First-principles data

Compound	Functional	Remark	Ea from the adsorbed reactant [eV]	Transition-state energy relative to the gas-phase reactant [eV]
CH2NH* → CH2* + NH* on the Si-terminated HfSi(210) surface (b < c < a)	optB88-vdW//rev-vdW-DF2	the same calculation in rev-vdW-DF2 missed its lab check	1.23	-0.63